Calculated properties

formula & symmetry & method & remark & energy of mixing from InAs and InN in the F-43m structure [meV/atom] \\
\hline
As3 In4 N1 & P-43m, No. 215 & PBE+D3(BJ) & doubtful: it includes the strain energy of another functional's geometry & 118.9 \\